First-principles data

| formula | space group | case | method | remark | result |
|---|---|---|---|---|---|
| orthorhombic Pca2_1 Hf$_{0.5}$Zr$_{0.5}$O$_{2}$:Sc (6.25% of cation sites) with compensating vacancies on 1.56% and additional uncompensated vacancies on 1.56% of the O sites | - | unstressed, disorder represented by a single Hf$_{15}$Zr$_{15}$Sc$_{2}$O$_{62}$ quasirandom cell | r2SCAN+rVV10 | not checked against measurements | one third of the trace of the static dielectric tensor at fixed strain 22.9; average ion-clamped dielectric constant ε$_{∞}$ 5.06; ε$_{a}$ at fixed strain (static, long axis) 20.0; κ along b (static, fixed strain) 23.9; static k value along the polar c axis at fixed strain 24.7 |
| a free-standing (101) film of 12 cation layers cut from polar orthorhombic (Pca21) Hf0.5Zr0.5O2 | - | polar axis c, Hf and Zr in alternate planes, bare | LDA on r2SCAN+rVV10 geometries | not checked against measurements; it may have no barrier to the lower form; only metastable | vacuum level difference between the polar faces (positive minus negative) -3.08 eV |
| gas-phase dissociative electron attachment e⁻ + tBu-dad → (CH3)3CNCHCHNC(CH2)(CH3)2⁻ (rearranged) + H | - | parent molecule: 1,4-di-tert-butyl-1,4-diazabutadiene | PBE0-D3(BJ)//ωB97X-D3(BJ) | not checked against measurements | thermochemical threshold at 0 K 2.42 eV |
| amorphous SiC:H dielectric whose H atomic fraction is 42% (represented by Si$_{40}$C$_{44}$H$_{60}$) | - | reaction Si-H + H2 → Si-H + H2 of one molecule with one Si-H bond, at one 1.5 Å Si–H bond selected for a low product energy, attacked Si coordinated by 1 H and 3 C, leaving H by 1 Si | PBE0-D3(BJ) on r2SCAN+rVV10 geometries | not checked against measurements; the glass is a bond-switching model | E(pre-reaction complex) − E(empty glass) − E(free molecule) -0.11 eV |
| C54 TiSi2(001) roughened by a half-monolayer strip of its own atoms between two straight steps | - | steps about 12.4 Å apart, 118 Å² surface cell, with a the shortest axis and c the longest | PBEsol + Boltzmann transport | the same calculation in r2SCAN missed its lab check on pure metals; the bare face reconstructs in this cell | degree of diffuse electron scattering, 1 - p (0 when purely specular) 0.701; current-direction-averaged slope of film resistivity versus inverse thickness per surface, thick-film limit 11.56 μΩ cm nm; surface-scattering resistivity × thickness per surface of a thick film, for transport along the steps in the [1$\bar{1}$0] direction 9.48 μΩ cm nm; added resistivity times thickness per surface of a thick film (current perpendicular to [1-10], across the steps) 13.64 μΩ cm nm |
| a 6-atom Pd cluster on bare α-Al2O3(0001) | - | lowest flat-lying form | r2SCAN+rVV10 | the flat form isn't level | minimum intra-cluster Pd-Pd bond length 2.51 Å; shortest interatomic distance to O in the surface 2.23 Å; net Bader charge of the cluster -0.40 e; net spin magnetisation of the cluster by Hirshfeld partitioning 1.9 μ_B; cluster–substrate binding energy excluding the relaxation of the detached cluster (positive = bound) 6.26 eV |
| Al$_{7}$BN$_{8}$ | Cm | P dopant on a B site, atomically ordered alloy, growth limit most favourable to defect formation, phosphorus and boron chemical potentials of 0 and -1.72 eV, respectively, measured from the elements | r2SCAN with HSE06 band edges | the host itself is unstable; the chemical potentials are unsure; not checked against measurements | defect formation energy at the valence band maximum (q = +2) -6.06 eV; defect formation energy at the valence band maximum (q = 0) 0.82 eV; defect formation energy at the valence band maximum (q = -1) 5.12 eV; defect formation energy at the valence band maximum (q = -2) 9.08 eV; formation energy (E$_{F}$ = E$_{g}$/2) -0.97 eV |
| layered hexagonal (held flat) ZnO with Be on 33.3% of the cation sites | - | stress-free, one quasi-random Zn32Be16O48 cell | r2SCAN+rVV10 | not checked against measurements | total energy relative to the wurtzite structure 208.8 meV per formula unit |